Simulation summary

r²SCAN on HSE06 geometries run on 4H-silicon carbide, Al-for-Si substitution adjacent to a C-on-Si antisite (Al_{Si}–C_{Si}), 4H polytype, charge 0, spin 1/2, on the quasi-cubic site of Si and the quasi-cubic site of Si, about C1 symmetry, nucleus: Si with 4 C at 1.86 to 1.94 Å, 1.94 Å from the atom with the most spin (remark: the isotropic part lacks core polarization) finished: isotropic part of the ²⁹Si hyperfine tensor = 20.2 MHz, axial spin-dipolar term b of the ²⁹Si A-tensor (A∥ = a_iso + 2b) = -0.36 MHz
DD-PBE0 on HSE06 geometries run on zircon (ZrSiO4), F-for-O substitution adjacent to an Y-for-Zr substitution (F_{O}–Y_{Zr}), charge +1, spin 1/2, about C1 symmetry, nucleus: Si with 4 O at 1.60 to 1.67 Å, 1.67 Å from the atom with the most spin (remark: the isotropic part lacks core polarization) finished: isotropic part of the ²⁹Si hyperfine tensor = 22.2 MHz, axial spin-dipolar term b of the ²⁹Si A-tensor (A∥ = a_iso + 2b) = -0.74 MHz
hybrid DFT (HSE06) run on sinoite (disilicon dinitride oxide), Cr-for-Si substitution (Cr_{Si}), charge 0, spin 1, about C1 symmetry, nucleus: Si with 1 O at 1.62 Å and 3 N at 1.72 Å, 3.06 Å from the atom with the most spin (remark: the isotropic part lacks core polarization) finished: isotropic part of the ²⁹Si hyperfine tensor = -10.8 MHz, axial spin-dipolar term b of the ²⁹Si A-tensor (A∥ = a_iso + 2b) = -1.12 MHz
PBEsol on HSE06 geometries run on β-Si3N4 [P63/m], C on Si's site next to Ge on Si's site, charge -1, spin 1/2, about C1 symmetry, nucleus: Si with 4 N at 1.73 to 1.75 Å, 2.71 Å from the atom with the most spin (remark: the isotropic part lacks core polarization) finished: isotropic part of the ²⁹Si hyperfine tensor = -22.3 MHz, axial spin-dipolar term b of the ²⁹Si A-tensor (A∥ = a_iso + 2b) = -2.14 MHz
hybrid DFT (HSE06) run on Si (silicon), substitutional Au adjacent to substitutional Sb (Au_{Si}–Sb_{Si}), charge +1, spin 1/2, about Cs symmetry, nucleus: Si with 4 Si at 2.35 to 2.36 Å, 3.77 Å from the atom with the most spin, mean of 2 alike (remark: the ground state is unsure; the isotropic part lacks core polarization) finished: isotropic part of the ²⁹Si hyperfine tensor = -17.9 MHz, axial spin-dipolar term b of the ²⁹Si A-tensor (A∥ = a_iso + 2b) = -4.63 MHz
r²SCAN on HSE06 geometries run on c-boron nitride, Si-for-B substitution adjacent to H at an interstitial site (Si_{B}–H_{i}), charge +1, spin 1/2, about C3v symmetry, nucleus: Si with 1 H at 1.63 Å and 4 N at 1.70 Å, part of the defect, 1.63 Å from the atom with the most spin (remark: this charge is never the stable one; the isotropic part lacks core polarization) finished: isotropic part of the ²⁹Si hyperfine tensor = 14.5 MHz, axial spin-dipolar term b of the ²⁹Si A-tensor (A∥ = a_iso + 2b) = -8.20 MHz
DD-PBE0 on HSE06 geometries run on low quartz (silica), Ge-for-Si substitution adjacent to Li at an interstitial site (Ge_{Si}–Li_{i}), charge 0, spin 1/2, about C1 symmetry, nucleus: Si with 4 O at 1.61 to 1.63 Å, 3.3 Å from the atom with the most spin (remark: this charge is never the stable one; the isotropic part lacks core polarization) finished: isotropic part of the ²⁹Si hyperfine tensor = -8.72 MHz, axial spin-dipolar term b of the ²⁹Si A-tensor (A∥ = a_iso + 2b) = -0.59 MHz
hybrid DFT (HSE06) run on zircon-type hafnium silicate, B-for-Si substitution adjacent to a Si-on-Hf antisite (B_{Si}–Si_{Hf}), charge 0, spin 1/2, about C1 symmetry, nucleus: Si with 4 O at 1.57 to 1.67 Å, 3.25 Å from the atom with the most spin (remark: a lower, rearranged state exists; the isotropic part lacks core polarization) finished: isotropic part of the ²⁹Si hyperfine tensor = 1.69 MHz, axial spin-dipolar term b of the ²⁹Si A-tensor (A∥ = a_iso + 2b) = -0.42 MHz